DFT results

Formula & Symmetry & Theory & Result \\
\hline
Sr$_4$Nb$_3$O$_{10}$ & I4/mmm & r2SCAN+rVV10, from the optical spectrum & ħω_p (Drude) 3.65 eV \\
LuBeGe & P$\bar{6}$m2 & the bands' velocities (r2SCAN, with PBEsol's spin-orbit correction) & r2SCAN plasma energy including any spin-orbit correction 4.95 eV \\